First-principles data

1. magnesium gallium vanadium oxide MgGa2V3O8 (C2/m, monoclinic): r2SCAN meta-GGA ΔE_f -2.50 eV/atom
2. ZrSe2.667S0.333 (P21/m, monoclinic), random-alloy phase: r²SCAN+rVV10 ΔE_f -1.26 eV/atom
3. Ba5Bi2O11 (C2, monoclinic): r2SCAN meta-GGA ΔE_f -2.14 eV/atom
4. strontium calcium iridium oxide Sr3CaIrO6 (R-3c, rhombohedral): r2SCAN meta-GGA ΔE_f -2.58 eV/atom
5. Mn0.5Fe0.5SiO3 (P21/c, monoclinic), random-alloy phase: r²SCAN+U ΔE_f -2.59 eV/atom
6. Br4ClInSn (C2/m, monoclinic): r²SCAN+rVV10 ΔE_f -0.92 eV/atom
7. Sc0.625Bi0.375VO4 (I41/amd, tetragonal), random-alloy phase: r2SCAN meta-GGA ΔE_f -2.73 eV/atom
8. Y0.25Bi0.75F3 (Pnma), random alloy: r2SCAN meta-GGA ΔE_f -3.08 eV/atom
9. O4SSn (P-1, triclinic): r²SCAN+rVV10 ΔE_f -1.50 eV/atom; vs expt.: O4SSn (Pnma): formation enthalpy -887 kJ/mol
10. Al5C3N (P63/mmc): r2SCAN meta-GGA ΔE_f -0.49 eV/atom
11. VCrWO6 (P42/mnm, tetragonal), random-alloy phase: r²SCAN+U ΔE_f -2.37 eV/atom
12. Y5Ge1.5In1.5 (P63/mcm, hexagonal), random-alloy phase: r2SCAN meta-GGA ΔE_f -0.72 eV/atom
13. double perovskite Ca2FeO6Re: r2SCAN meta-GGA ΔE_f -2.42 eV/atom
14. copper tin oxide Cu3SnO4 (Cm, monoclinic): r2SCAN meta-GGA ΔE_f -0.82 eV/atom
15. vanadium aluminum carbide V5Al2C3 (R-3m, rhombohedral): r2SCAN meta-GGA ΔE_f -0.60 eV/atom
16. Ba2CuGe2O7 (P-421m, tetragonal): r2SCAN meta-GGA ΔE_f -2.18 eV/atom
17. V1.75Al0.25O3 (C2/c), random alloy: r²SCAN+U ΔE_f -2.61 eV/atom
18. C2SiTa3 (P63/mmc, hexagonal): r2SCAN meta-GGA ΔE_f -0.58 eV/atom
19. vanadium molybdenum oxide V2MoO8 (C2/m, monoclinic): r2SCAN meta-GGA ΔE_f -2.25 eV/atom
20. alpha-La2O9W2: r2SCAN meta-GGA ΔE_f -3.03 eV/atom; vs expt.: formation enthalpy -3707 kJ/mol
21. Mg3Se2S (Cc): r²SCAN+rVV10 ΔE_f -1.51 eV/atom
22. Ti2Al0.25Ga0.75C (P63/mmc, hexagonal), random-alloy phase: r2SCAN meta-GGA ΔE_f -0.83 eV/atom
23. Cu2PtCl6 (R-3): r²SCAN+rVV10 ΔE_f -0.71 eV/atom
24. MoNbC (P-31m, trigonal), random-alloy phase: r2SCAN meta-GGA ΔE_f -0.38 eV/atom